Simulation summary

Calculations on S transport along the Σ9 (114) symmetric [1-10]-tilt grain boundary in face-centered cubic Ir with RPBE (remark: the same calculation in r2SCAN missed its lab check) yield a migration barrier of the pair of substitutional S and a vacancy on Ir sites (along [1-10]) of 1.35 eV, a migration barrier of the pair of substitutional S and a vacancy on Ir sites (along [22-1]) of 2.49 eV, a migration barrier of the S interstitial or interstitialcy (along [1-10]) of 0.80 eV and a migration barrier of the S interstitial or interstitialcy (along [22-1]) of 3.16 eV.
Calculations on S diffusion along the coincidence interface of Ir(111) with Si-terminated 3C-SiC(111) (matched at 4:3 surface cells, rotated by 30°, SiC strained by 1.9% and 1.9%) with DFT-r2SCAN (remark: this method missed its lab check; an idealized interface) yield a migration barrier of the pair of substitutional S and a vacancy on Ir sites (along [-101]) of 2.11 eV, a migration barrier of the pair of substitutional S and a vacancy on Ir sites (along [1-21]) of 2.11 eV, a migration barrier of the S interstitial or interstitialcy (along [-101]) of 1.53 eV and a migration barrier of the S interstitial or interstitialcy (along [1-21]) of 1.53 eV.